Fe<sub>3</sub>Co<sub>2</sub>Al<sub>3</sub> (R3m, no. 160), at p = 9 GPa; GGA-PBEsol; mean density of states in a window of roughly ±0.2 eV centred on E<sub>F</sub> 0.633 states/eV per atom; spin polarization near the Fermi level 41.52 %; maximum atom-resolved spin moment 2.325 μB
LuCoGaO<sub>4</sub> (Cm, no. 8), at p = 12 GPa; r2SCAN+rVV10; magnetic moment 0.0 μ_B/atom
orthorhombic perovskite potassium niobate, at p = 7.5 GPa; RS-DDH; theoretical bandgap energy 3.5 eV
Cd<sub>4</sub>Sn<sub>2</sub>S<sub>3</sub>Se<sub>3</sub> (Cm, no. 8); r2SCAN meta-GGA; theoretical bandgap energy 0.0 eV
Ca<sub>4</sub>PtAg (C2/c, no. 15), (001) plane strained biaxially by +1.6%; PET-OMat-S (machine-learned potential); volume per atom 31 Å³/atom
TaCu2 (Immm), on the lattice of VCu2; GGA-PBEsol; mean density of states in a window of roughly ±0.2 eV centred on E<sub>F</sub> 0.352 states/eV per atom; avg. Fermi velocity v<sub>F</sub> 5.389 10⁵ m/s
Ag2Te2S (C2/m), +3% uniaxial strain along [010]; r2SCAN meta-GGA; volume per atom 27 Å³/atom
Hf<sub>4</sub>InC<sub>2</sub>Sb (P-6m2, no. 187); WC (remark: doubtful: the average over energy may be far from the value at the Fermi level itself, and can even change the other way); mean density of states in a window of roughly ±0.2 eV centred on E<sub>F</sub> 0.342 states/eV per atom
TlCuCdS<sub>2</sub> (P2/c, no. 13); GGA-PBEsol; Hill-averaged shear modulus G<sub>H</sub> 9.59 GPa; Young's modulus (Voigt–Reuss–Hill average) 26.09 GPa; ν (Hill average) 0.360; polycrystalline longitudinal elastic wave velocity v<sub>l</sub> 2.663 km/s; isotropic aggregate V<sub>S</sub> 1.244 km/s
Heusler-type trimanganese silicide, (001) plane strained biaxially by -0.5%; MVS; mean density of states in a window of roughly ±0.2 eV centred on E<sub>F</sub> 0.700 states/eV per atom; avg. Fermi velocity v<sub>F</sub> 1.786 10⁵ m/s; spin polarization near the Fermi level 49.68 %; maximum atom-resolved spin moment 2.579 μB; vs experiment: unstrained Mn3Si (DO3, Fm-3m): ordered moment 0.19 μB (for Mn, A,C site)
Co<sub>8</sub>Mn<sub>3</sub>FeGa<sub>4</sub> (Pm-3m, no. 221); GGA-PBEsol; volumetric mass density 9.017 g/cm³; average nearest-neighbor distance 2.435 Å; lattice parameter along the a axis 5.634 Å; Fe-site bond length averaged over the 8 nearest neighbours 2.431 Å
Co4Pt5Cd (P4/mmm); GGA-PBEsol; volumetric mass density 16.10 g/cm³; average nearest-neighbor distance 2.616 Å; lattice parameter along the a axis 2.708 Å; cell length c 18.61 Å; Cd-site bond length averaged over the 12 nearest neighbours 2.837 Å
Y2CoWO6 (R-3), keeping the Y2CoCrO6 lattice; GGA-PBEsol (remark: doubtful); magnetic moment 0.3 μ_B/atom
La<sub>2</sub>AlInO<sub>6</sub> (R-3, no. 148); r2SCAN meta-GGA; average electron effective mass 0.94 m₀
rutile tantalum dioxide, (110) plane strained biaxially by -1.2%; GGA-PBEsol; mean density of states in a window of roughly ±0.2 eV centred on E<sub>F</sub> 0.380 states/eV per atom; strain energy E<sub>s</sub> 7.242 meV atom⁻¹; mean in-plane stress σ<sub>∥</sub> (positive = tensile) -8.168 GPa
WMo<sub>3</sub>Se<sub>8</sub> (P-6m2, no. 187); r2SCAN+D3(BJ); theoretical bandgap energy 1.0 eV
Mn<sub>4</sub>PdNi (Amm2, no. 38); GGA-PBEsol; volume per atom 11 Å³/atom
TiAg<sub>8</sub> (I4/mmm, no. 139); GGA-PBEsol; magnetic moment 0.1 μ_B/atom
Fe<sub>4</sub>IrAl<sub>5</sub> (P4/mmm, no. 123), +1.6% biaxial (001) strain at constant perpendicular cell length; GGA-PBEsol; mean density of states in a window of roughly ±0.2 eV centred on E<sub>F</sub> 0.926 states/eV per atom; spin polarization near the Fermi level -71.18 %; maximum atom-resolved spin moment 0.772 μB; strain energy E<sub>s</sub> 8.711 meV atom⁻¹; mean in-plane stress σ<sub>∥</sub> (positive = tensile) 6.751 GPa
FeSeO (P2<sub>1</sub>/c, no. 14), at p = 15 GPa; PBEsol+DMFT (remark: doubtful: the result may owe much to the strain of another method's geometry); largest persistent d-electron local moment in the paramagnet 0.011 μB
Ag<sub>2</sub>SiS<sub>3</sub> (P2<sub>1</sub>/c, no. 14); CHGNet 0.3.0 (machine-learned potential); volume per atom 22 Å³/atom
SrAsP (Pna2<sub>1</sub>, no. 33); DD-RSH-CAM; theoretical smallest direct gap 1.955 eV
Cm<sub>3</sub>CdO<sub>4</sub> (R-3m, no. 166); LDA+U (remark: doubtful); mean density of states in a window of roughly ±0.4 eV centred on E<sub>F</sub> 0.301 states/eV per atom
CuPtO<sub>3</sub> (R-3, no. 148); sX-LDA; theoretical bandgap energy 0.0 eV